First-principles data

* CuGeO3 in #10: DFT-r2SCAN formation energy from the elements -1.35 eV/atom
* Hf2SnO6 (hafnium tin oxide) in #14: r2SCANh calculated smallest direct gap 4.76 eV
* ZrNi4P2 (zirconium nickel phosphide) in #136: DFT-HSE06 calculated band-gap energy 0.00 eV
* Cs3CoS3 in C2/m: DFT-PBEsol volume per atom 32.1 A^3/atom